| Compound | Space group | Functional | Remark | ScTiFe4–ScTiRe4 mixing energy (F-43m endmembers as reference) [meV/atom] |
|---|---|---|---|---|
| ScTiFe2Re2 | Imm2, #44 | DFT-r2SCAN | doubtful: the cell and its end members may not have kept one structure | 45.83 |